DFT results

## ordered In$_{0.375}$Al$_{0.625}$N (space group Pm), point defect Ti$_\text{In}$ (site 1 of 3), substituted fraction x = 1/6
r2SCAN results
a-axis length: 5.690 angstrom
b-axis length: 3.235 angstrom
c: 10.50 angstrom
average of the 4 shortest interatomic distances from the doping site: 2.016 angstrom
ΔV$_{atom}$/V$_{atom}$: -1.123 %

## tantalum phosphide (TaP) (space group P-6m2)
PBEsol results
a-axis length: 3.282 angstrom
c: 3.317 angstrom
mass per unit volume: 11.37 g/cm^3
mean NN distance: 2.518 angstrom
average nearest-neighbor distance around P (CN = 6): 2.518 angstrom
lab value: TaP (I41md): density = 11.1 g/cm³ (given as specific gravity)

## Cs$_{2}$LiCl$_{3}$ (space group P2$_{1}$/m)
PBE results
a-axis length: 4.289 angstrom
b-axis length: 7.877 angstrom
c: 11.90 angstrom

## HfSTe (space group P3m1), Bi substituting for Te, 1 in 9
PBE+D3(BJ) results
a-axis length: 3.710 angstrom
c: 6.309 angstrom
average of the 3 shortest interatomic distances from the doping site: 3.059 angstrom
ΔV$_{atom}$/V$_{atom}$: -0.436 %

## HfZnO$_{3}$ (space group R32)
PBEsol results
a-axis length: 5.246 angstrom
c: 14.49 angstrom
mass per unit volume: 8.421 g/cm^3
mean NN distance: 2.017 angstrom
average nearest-neighbor distance around Zn (CN = 3): 2.016 angstrom

## rhombohedral potassium niobate, point defect Ir$_\text{Nb}$, substituted fraction x = 1/9
PBEsol results
a-axis length: 5.624 angstrom
c: 6.889 angstrom
average of the 6 shortest interatomic distances from the doping site: 1.957 angstrom
ΔV$_{atom}$/V$_{atom}$: -2.028 %

## HfO2 (space group P42/nmc)
PBE results
a-axis length: 3.589 angstrom
c: 5.229 angstrom
mass per unit volume: 10.38 g/cm^3
mean NN distance: 2.064 angstrom
average nearest-neighbor distance around Hf (CN = 4): 2.064 angstrom
lab value: HfO2 (phase not stated): density = 10.2 g/cm³

## YScAl$_{4}$N$_{6}$ (space group Cm)
PBEsol results
a-axis length: 5.708 angstrom
b-axis length: 9.966 angstrom
c: 5.044 angstrom

## CdCl2 (space group C2/m), Zn substituting for Cd, 1 in 12
rev-vdW-DF2 results
a-axis length: 6.635 angstrom
b-axis length: 3.831 angstrom
c: 6.211 angstrom
average of the 6 shortest interatomic distances from the doping site: 2.503 angstrom
ΔV$_{atom}$/V$_{atom}$: -1.237 %

## CoPtNi$_{2}$Si$_{4}$ (space group Pm)
r2SCAN results
a-axis length: 5.180 angstrom
b-axis length: 3.368 angstrom
c: 5.785 angstrom
angle β between the conventional lattice vectors a and c: 90.12 degrees

## CaCuP (space group P6$_{3}$/mmc), point defect Ge$_\text{P}$, substituted fraction x = 1/8
r2SCAN results
a-axis length: 4.018 angstrom
c: 8.008 angstrom
average of the 3 shortest interatomic distances from the doping site: 2.373 angstrom
ΔV$_{atom}$/V$_{atom}$: 1.529 %

## ordered Cd$_{0.5}$Zn$_{0.5}$Te (space group I-42d)
PBEsol results
a-axis length: 6.295 angstrom
c: 12.47 angstrom
mass per unit volume: 5.818 g/cm^3
mean NN distance: 2.677 angstrom
minimum nearest-neighbour distance: 2.633 angstrom

## CoPtSi$_{2}$ (space group P2$_{1}$)
PBEsol results
a-axis length: 4.547 angstrom
b-axis length: 4.640 angstrom
c: 4.716 angstrom
mass per unit volume: 10.36 g/cm^3
mean NN distance: 2.352 angstrom
angle β between the conventional lattice vectors a and c: 91.44 degrees

## AlB2-type niobium diboride, point defect Mo$_\text{Nb}$, substituted fraction x = 1/8
r2SCAN results
a-axis length: 3.095 angstrom
c: 3.314 angstrom
average of the 12 shortest interatomic distances from the doping site: 2.431 angstrom
ΔV$_{atom}$/V$_{atom}$: -0.742 %

## ordered Sn$_{1.5}$GeSi$_{0.5}$N$_{4}$ (space group Pm), point defect S$_\text{N}$ (site 1 of 8), dopant: S, 6.25%
r2SCAN results
a-axis length: 8.677 angstrom
b-axis length: 3.184 angstrom
c: 8.422 angstrom
average of the 3 shortest interatomic distances from the doping site: 2.316 angstrom
ΔV$_{atom}$/V$_{atom}$: 4.450 %

## BTaO$_{4}$ (space group I4$_{1}$/amd), point defect W$_\text{Ta}$, substituted fraction x = 1/6
PBEsol results
a-axis length: 6.234 angstrom
c: 5.471 angstrom
average of the 8 shortest interatomic distances from the doping site: 2.056 angstrom
ΔV$_{atom}$/V$_{atom}$: 0.064 %

## CoCr2O4 (space group I41/amd), Mn substituting for Co, 1 in 4
r2SCAN results
a-axis length: 5.904 angstrom
c: 8.354 angstrom
average of the 4 shortest interatomic distances from the doping site: 2.009 angstrom
ΔV$_{atom}$/V$_{atom}$: 0.968 %

## Ge3C2 (space group Cm)
PBE results
a-axis length: 19.45 angstrom
b-axis length: 3.082 angstrom
c: 4.866 angstrom
angle β between the conventional lattice vectors a and c: 103.9 degrees

## TiNb$_{2}$TaC$_{4}$ (space group P2/m)
PBE results
a-axis length: 5.443 angstrom
b-axis length: 3.144 angstrom
c: 5.454 angstrom

## L1₁-ordered PtCu
PBE results
a-axis length: 2.736 angstrom
c: 13.00 angstrom
mass per unit volume: 15.29 g/cm^3
mean NN distance: 2.681 angstrom
minimum nearest-neighbour distance: 2.681 angstrom
lab value: a = 2.7, c = 12.9 Å (L1_1 (rhombohedral, ordered)); PtCu (rhombohedral mineral, R-3m): density = 15.63 g/cm³ (calculated from X-ray cell)

## γ-lithium aluminum oxide, point defect Zn$_\text{Li}$, dopant: Zn, 25%
PBE results
a-axis length: 5.326 angstrom
c: 6.446 angstrom
average of the 4 shortest interatomic distances from the doping site: 2.183 angstrom
ΔV$_{atom}$/V$_{atom}$: 6.112 %

## Hf2Zr3Al (space group R32), Ta substituting for Hf, 1 in 8
PBEsol results
a-axis length: 5.411 angstrom
c: 14.80 angstrom
average of the 12 shortest interatomic distances from the doping site: 3.077 angstrom
ΔV$_{atom}$/V$_{atom}$: -0.918 %

## hafnium ditelluride (HfTe$_{2}$) (space group P-3m1), point defect Bi$_\text{Te}$, substituted fraction x = 1/18
PBE+D3(BJ) results
a-axis length: 3.872 angstrom
c: 6.574 angstrom
average of the 3 shortest interatomic distances from the doping site: 2.982 angstrom
ΔV$_{atom}$/V$_{atom}$: -0.495 %

## WC-type niobium nitride (space group P-6m2)
PBEsol results
a-axis length: 2.934 angstrom
c: 2.856 angstrom
mass per unit volume: 8.340 g/cm^3
mean NN distance: 2.215 angstrom
minimum nearest-neighbour distance: 2.215 angstrom
lab value: a = 2.95, c = 2.772 Å (WC type, N-deficient, NbN0.80-NbN0.90); NbN (cubic, Fm-3m): density = 8.47 g/cm³ (298 K)

## RuIr$_{3}$O$_{8}$ (space group Cmmm), point defect F$_\text{O}$ (site 3 of 3), dopant: F, 6.25%
PBE results
a-axis length: 6.402 angstrom
b-axis length: 6.475 angstrom
c: 6.353 angstrom
average of the 3 shortest interatomic distances from the doping site: 2.106 angstrom
ΔV$_{atom}$/V$_{atom}$: 1.167 %

## CrIrCoPb (space group F-43m)
PBE results
a-axis length: 6.300 angstrom
mass per unit volume: 13.55 g/cm^3
mean NN distance: 2.728 angstrom
minimum nearest-neighbour distance: 2.728 angstrom

## GeSiN$_{2}$O (space group P2$_{1}$), point defect B$_\text{Si}$, substituted fraction x = 1/6
PBEsol results
a-axis length: 5.323 angstrom
b-axis length: 4.946 angstrom
c: 5.351 angstrom
average of the 4 shortest interatomic distances from the doping site: 1.549 angstrom
ΔV$_{atom}$/V$_{atom}$: -2.484 %

## InAlSb2 (space group R3m)
PBE results
a-axis length: 4.542 angstrom
c: 22.26 angstrom

## InGaSeTe (space group R3m), Br substituting for Se, under -2.4% of biaxial strain in the (0001) plane (on the ordered crystal's own axes), 1 in 7
PBE+D3(BJ) results
a-axis length: 3.962 angstrom
c: 25.34 angstrom
average of the 3 shortest interatomic distances from the doping site: 2.825 angstrom
ΔV$_{atom}$/V$_{atom}$: 0.016 %

## Zr$_{2}$Ti$_{2}$CN$_{3}$ (space group R3m)
r2SCAN results
a-axis length: 3.150 angstrom
c: 30.78 angstrom

## ordered Ge$_{0.875}$Sn$_{0.125}$ (space group P3m1), point defect In$_\text{Ge}$ (site 5 of 7), dopant: In, 3.57%
PBEsol results
a-axis length: 4.105 angstrom
c: 13.51 angstrom
average of the 4 shortest interatomic distances from the doping site: 2.573 angstrom
ΔV$_{atom}$/V$_{atom}$: 1.315 %

## CoAl$_{3}$ (space group Pm-3m), point defect Ni$_\text{Co}$, dopant: Ni, 25%
PBEsol results
a-axis length: 3.772 angstrom
average of the 12 shortest interatomic distances from the doping site: 2.676 angstrom
ΔV$_{atom}$/V$_{atom}$: 0.746 %